Relaxed structures from a DFT study of these cases:
- interstitial O in Al6Re (Cmcm)
- interstitial O next to a vacancy of Al in Al6Re (Cmcm)
- interstitial O next to a vacancy of Re in Al6Re (Cmcm)

They can include metastable forms and reference structures, such as a clean host or a free molecule. Learned potentials proposed many of the starting structures, and made any amorphous part.

A periodic cell (Al191ORe32), relaxed in r2SCAN:
224
Lattice="0 13.1501 -8.9985 0 13.1501 8.9985 15.1758 0 8.9985" pbc="T T T"
Al 1.371 14.521 -6.7
Al 1.331 9.822 -4.479
Al 2.492 13.069 -4.475
Al 5.096 13.069 -4.475
Al 1.329 16.483 -4.492
Al 0.022 14.034 -3.61
Al 7.566 14.034 -3.61
Al 3.794 17.316 -3.577
Al 2.433 8.503 -2.334
Al 5.155 8.503 -2.334
Al 1.441 11.734 -2.309
Al 6.147 11.734 -2.309
Al 8.934 11.794 -2.256
Al 1.371 5.202 -2.233
Re 3.794 12.899 -2.233
Al 2.427 15.068 -2.246
Al 5.161 15.068 -2.246
Re 0.005 16.159 -2.247
Re 7.583 16.159 -2.247
Al 1.367 18.368 -2.239
Re 3.794 19.456 -2.244
Re 0 22.733 -2.245
Al 3.794 10.614 -1.182
Al 0.015 7.453 -0.894
Al 0.023 13.997 -0.93
Al 7.565 13.997 -0.93
Al 3.794 17.31 -0.903
Al 0.001 20.598 -0.897
Al 1.328 3.287 0.005
Al 2.47 6.6 -0.014
Al 5.118 6.6 -0.014
Al 1.346 9.854 -0.016
Al 6.242 9.854 -0.016
Al 8.909 9.874 -0.003
Al 2.475 13.103 -0.008
Al 5.113 13.103 -0.008
Al 10.043 13.154 -0.003
Al 12.705 13.156 0.001
Al 1.327 16.442 -0.001
Al 6.261 16.442 -0.001
Al 8.919 16.417 0.001
Al 2.462 19.697 0.009
Al 5.125 19.697 0.009
Al 1.327 23.022 0
Al 3.794 2.444 0.925
Al 0.008 5.699 0.894
Al 7.58 5.699 0.894
Al 11.378 8.994 0.903
Al 3.794 9.052 0.89
Al 0.001 12.294 0.918
Al 7.587 12.294 0.918
Al 15.147 12.297 0.917
Al 3.794 15.548 0.887
Al 11.383 15.567 0.907
Al 7.592 18.844 0.894
Al 3.794 22.1 0.948
Al 2.424 4.669 2.235
Al 5.164 4.669 2.235
Re 3.794 6.87 2.243
Re 11.379 6.857 2.249
Al 1.377 7.949 2.237
Al 6.211 7.949 2.237
Al 8.957 7.946 2.246
Re 0 10.146 2.25
Re 7.588 10.146 2.25
Al 10.007 11.232 2.246
Re 3.794 13.425 2.248
Al 1.375 14.515 2.235
Al 6.213 14.515 2.235
Al 2.417 17.783 2.24
Al 5.17 17.783 2.24
Al 10.014 17.804 2.244
Al 8.957 21.091 2.239
Al 2.349 24.477 2.249
Al 5.239 24.477 2.249
Re 3.794 0.32 2.257
Re 0 3.573 2.254
Re 7.588 3.573 2.254
Re 15.173 10.148 2.254
Al 2.42 11.231 2.261
Al 5.168 11.231 2.261
Al 12.746 11.227 2.259
Re 11.38 13.433 2.252
Al 8.96 14.516 2.261
Al 13.8 14.526 2.256
Re 7.594 16.715 2.252
Al 12.756 17.806 2.252
Re 3.794 19.958 2.253
Al 1.384 21.082 2.256
Al 6.204 21.082 2.256
O 3.794 23.309 2.369
Al 3.794 2.427 3.621
Al 0.001 5.721 3.582
Al 7.587 5.721 3.582
Al 3.794 8.998 3.582
Al 11.382 8.994 3.594
Al 0.004 12.28 3.598
Al 7.584 12.28 3.598
Al 15.151 12.273 3.616
Al 3.794 15.57 3.576
Al 11.378 15.571 3.595
Al 7.597 18.863 3.577
Al 3.794 22.093 3.874
Al 6.259 3.333 4.507
Al 8.92 3.287 4.504
Al 2.463 6.58 4.494
Al 5.125 6.58 4.494
Al 10.049 6.577 4.502
Al 12.71 6.572 4.5
Al 13.85 9.841 4.499
Al 1.327 9.862 4.498
Al 6.261 9.862 4.498
Al 8.922 9.861 4.499
Al 10.052 13.144 4.501
Al 2.463 13.156 4.498
Al 5.125 13.156 4.498
Al 12.71 13.169 4.506
Al 1.328 16.437 4.5
Al 6.26 16.437 4.5
Al 8.921 16.444 4.504
Al 13.843 16.437 4.504
Al 2.462 19.676 4.483
Al 5.126 19.676 4.483
Al 10.054 19.722 4.5
Al 12.715 19.727 4.502
Al 6.257 22.972 4.52
Al 8.914 22.991 4.499
Al 11.379 4.156 5.408
Al 7.592 7.442 5.411
Al 15.161 7.408 5.431
Al 3.794 10.737 5.397
Al 11.392 10.73 5.408
Al -0.001 14.023 5.401
Al 7.588 14.023 5.401
Al 3.794 17.282 5.419
Al 11.385 17.306 5.408
Al 7.603 20.558 5.431
Al 15.172 20.592 5.411
Al 11.371 23.88 5.408
Al 10.003 1.917 6.749
Al 12.751 1.921 6.75
Al 2.413 8.489 6.726
Al 5.175 8.489 6.726
Re 15.17 9.571 6.745
Al 1.373 11.785 6.741
Al 6.215 11.785 6.741
Al 8.964 11.781 6.75
Al 13.83 11.794 6.742
Re 3.794 12.87 6.748
Re 11.384 12.869 6.749
Al 10.013 15.071 6.75
Al 12.76 15.068 6.749
Re 3.794 19.432 6.732
Re 7.594 22.721 6.745
Re 11.38 26.019 6.749
Al 6.221 5.218 6.759
Al 8.96 5.206 6.76
Al 13.802 5.203 6.755
Re 11.379 6.292 6.752
Al 10.011 8.497 6.751
Al 12.752 8.49 6.757
Re 7.588 9.583 6.753
Al 2.423 15.067 6.752
Al 5.165 15.067 6.752
Re -0.001 16.153 6.754
Re 7.589 16.153 6.754
Al 6.217 18.352 6.765
Al 8.962 18.353 6.755
Al 13.804 18.356 6.76
Re 11.384 19.442 6.752
Al 10.012 21.64 6.757
Al 12.752 21.647 6.751
Al 11.379 4.155 8.097
Al 7.587 7.448 8.101
Al 3.794 10.704 8.068
Al 11.392 10.735 8.094
Al 0.004 14.01 8.084
Al 7.584 14.01 8.084
Al 3.794 17.315 8.101
Al 11.385 17.305 8.097
Al 7.573 20.603 8.105
Al 11.372 23.885 8.094
Al 13.843 3.284 9.002
Al 10.053 6.579 8.998
Al 12.716 6.568 8.999
Al 6.261 9.872 8.998
Al 8.922 9.864 9.003
Al 13.854 9.874 8.996
Al 2.469 13.143 9.005
Al 5.119 13.143 9.005
Al 10.059 13.156 8.999
Al 12.721 13.154 8.996
Al 6.26 16.437 9.004
Al 8.921 16.434 9.002
Al 13.845 16.417 9
Al 10.048 19.719 8.999
Al 12.71 19.73 8.998
Al 13.842 23.014 9.003
Al 11.386 8.994 9.902
Al 7.617 12.297 9.915
Al 11.381 15.567 9.906
Al 15.172 18.844 9.892
Re 11.385 6.857 11.248
Al 13.806 7.946 11.245
Al 12.757 11.232 11.244
Al 12.75 17.804 11.242
Al 13.806 21.091 11.238
Re 7.591 10.148 11.252
Al 10.018 11.227 11.257
Re 11.384 13.433 11.251
Al 6.216 14.521 11.297
Al 8.964 14.526 11.255
Al 13.804 14.516 11.26
Re 15.169 16.715 11.25
Al 10.008 17.806 11.251
Al 11.382 8.994 12.592
Al 7.613 12.273 12.614
Al 11.386 15.571 12.594
Al 15.167 18.863 12.575
Al 13.842 9.861 13.497
Al 12.712 13.144 13.499
Al 10.054 13.169 13.505
Al 13.843 16.444 13.503
Al 13.799 11.781 15.748
